First-principles data

compound & space group & case & theory & remark & result & expt. \\
\hline
tetragonal Co4PdPt4Ni4 & I4/m & - & PET-OMat-S (machine-learned potential) & - & elastic tensor component C44 113.4 GPa; Γ-point frequency of the computational cell's topmost phonon branch 242.9 1/cm; mixing energy relative to Co4Pt5Ni4 and Co4Pd5Ni4 in the I4/m structure -12.96 meV atom⁻¹; polycrystalline Poisson's ratio ν (Hill average) 0.307; polycrystalline longitudinal elastic wave velocity v_l 4.673 km/s; transverse wave speed c_T in a polycrystalline solid 2.468 km/s & - \\
cubic TiTaCr4 & F-43m & neutral Ti vacancy (VTi), 24-atom host supercell & HISS & - & average DOS within approximately ±0.4 eV of the Fermi level 0.492 states/eV per atom & - \\
tetragonal SrCrNiP2 & I-4m2 & - & MACE-MPA-0 (machine-learned potential) & without LO-TO splitting & top zone-centre optical mode 298 1/cm & - \\
cubic potassium tantalate & - & Ag-for-Ta substitution (AgTa), 25% Ag doping & LDA (VWN) & doubtful: the moment doesn't fit the electron count, so bands are partly filled on this k-mesh & total spin moment m_s of the cell 0.686 μ_B; maximum local spin moment 0.086 μ_B & - \\
tetragonal IrRh2Pt(110) surface & P4/mmm & 5.7 Å thick film & r2SCAN & - & calculated band gap 0.00 eV & - \\
trigonal lithium hexafluorozirconate(10-11) surface & - & 6.3 Å thick film & HSE06 & - & calculated band gap 9.06 eV & - \\
hexagonal HfWRuC & P-6m2 & neutral C interstitial (C_i), vs. pure elements, 32 atoms/cell & vdW-DF-cx & doubtful: it includes the strain energy of another functional's geometry & defect formation energy -0.02 eV & - \\
cubic Ti4Cu2O & Fd-3m & Ge-for-Cu substitution (GeCu), 1/8 substitution & r2SCAN & - & ΔE_sub -0.84 eV & - \\
tetragonal Ti5AlPb2(101) surface & I4/mcm & 6.9 Å thick film & r2SCAN & - & work function φ 3.75 eV & - \\
monoclinic BiO2 (bismuth dioxide) & C2/c & P-for-Bi substitution (PBi) (6-fold site), 1/12 substitution & r2SCAN & - & lattice parameter along the a axis 12.23 angstrom; unit cell dimension b 5.001 angstrom; c 5.569 angstrom; average of the 6 shortest interatomic distances from the doping site 1.754 angstrom; change in cell volume per atom -4.332 % & - \\
Tl2HfBr2I4 & C2/m & - & PBEsol & - & V/N 35.9 Å^3/atom & - \\
cubic perovskite thallium manganese chloride & Pm-3m & neutral Li interstitial (Li_i), 30-atom host supercell & PBEsol & doubtful & total spin moment m_s of the cell 0.000 μ_B; maximum local spin moment 4.176 μ_B & - \\
SrPt2Cd4 & P42/mnm & Ni substituting for Pt, 1 in 8 & PET-OMat-S (machine-learned potential) & - & ΔE_sub 1.23 eV & - \\
monoclinic LaCoAl(010) surface & P21/c & 8.8 Å thick film & PBEsol & - & work function φ 3.32 eV & - \\
Cu2ZrS3 & - & two-dimensional crystal & HSE06 & - & E_vac − E_VBM 5.96 eV & - \\
HfTi5Nb2N8 & I4/mmm & neutral N vacancy (next to 1 Hf, 2 Nb and 3 Ti), 32-atom cell & HSE06 & - & average DOS within approximately ±0.4 eV of the Fermi level 0.357 states/eV per atom & - \\
monoclinic Al7P2As5 & Cm & neutral Al vacancy (VAl) (site 5 of 7), vs. pure elements, 42 atoms/cell & r2SCAN+D3(BJ) & doubtful: it includes the strain energy of another functional's geometry & defect formation energy 5.29 eV & - \\
orthorhombic MoIr2Rh & Cmcm & Cu-for-Rh substitution (CuRh), 1/8 substitution & PBEsol & - & ΔE_sub 1.12 eV & - \\
galena (lead sulfide) & Fm-3m & Mg-for-Pb substitution (MgPb), 3.7% Mg doping & HSE06 & - & calculated largest spacing between adjacent energy levels near the Fermi level 0.966 eV; calculated gap between the highest occupied and lowest unoccupied levels 0.966 eV & undoped PbS (Fm-3m): band gap = 0.4 eV (bulk) \\
tetragonal Y3Co2Ni & P4/mmm & - & PET-OMat-S (machine-learned potential) & - & heat of formation -0.22 eV atom⁻¹ & - \\
monoclinic Pd4Ag2Au & C2 & - & r2SCAN & - & average distance from Au to its 12 nearest neighbors 2.828 angstrom; average distance from Ag to its 12 nearest neighbors 2.827 angstrom & - \\
SrV2O6 & C2/m & (110) surface, 6.7 Å film & HSE06 & doubtful: the cells may differ in a second way, such as a distortion that only some of them made, so their differences needn't come from the stated change & calculated band gap 4.11 eV & - \\
tetragonal Fe2Co3Pt5 & P4/mmm & - & PBEsol & - & V/N 13.2 Å^3/atom & - \\
rhombohedral Ti4Rh3 & R-3 & neutral C interstitial (C_i), supercell size: 28 atoms, chemical potential limit: Rh-rich & r2SCAN & - & defect formation energy -0.39 eV & - \\
monoclinic IrBi2(001) surface & C2/m & 17.5 Å thick film & HSE06 & doubtful: it includes the strain energy of another functional's geometry & surface energy per unit area 0.52 J m-2 & - \\
orthorhombic Ta5NbMo6(001) surface & Immm & 20.3 Å thick film & r2SCAN & - & surface energy per unit area 2.90 J m-2 & - \\
rhombohedral Bi3S4 & R-3m & two-dimensional crystal, number of layers: 1 & r2SCAN+D3(BJ) & - & heat of formation -0.34 eV atom⁻¹ & - \\
tetragonal Zr3Te(110) surface & P4/mmm & 10.5 Å thick film & r2SCAN & - & average DOS within approximately ±0.2 eV of the Fermi level 1.001 states/eV per atom & - \\
tetragonal Mg2SiTe4 & I-42m & neutral Si on the Te site (SiTe), 56-atom host supercell & HSE06 & - & calculated largest spacing between adjacent energy levels near the Fermi level 2.054 eV; calculated gap between the highest occupied and lowest unoccupied levels 2.054 eV & - \\
K3TaNb2O9 & Pm & neutral O vacancy (site 7 of 9), 30-atom cell, from the pure elements & LDA & doubtful: it includes the strain energy of another functional's geometry & defect formation energy 5.53 eV & - \\
monoclinic Ge3Se4(010) surface & C2/m & 3.7 Å thick film & r2SCAN & - & surface energy per unit area 0.18 J m-2 & - \\
rhombohedral Zr2IrGa3 & R-3m & - & r2SCAN & - & V/N 16.7 Å^3/atom & - \\